{"formula": "otherwise clean InP(110)", "case": "reaction SiH3* → SiH2* + H* (decomposition of an adsorbed fragment; the group's H moves to a surface P atom that is three or more bonds from its site, and its Si atom bonds to a surface In atom that is two bonds from its site) at two bonded surface atoms (In-SiH3 and P-H), 1.47 nm² cell", "xc": "r2SCAN+rVV10", "R(H-P) in the transition-state geometry, new bond [Å]": 1.70, "R(Si-In) in the transition-state geometry, new bond [Å]": 3.12, "transition-state interatomic distance of the Si–H bond broken in the reaction [Å]": 1.85, "lower bound on the imaginary vibrational wavenumber of the transition state [cm^-1]": 798}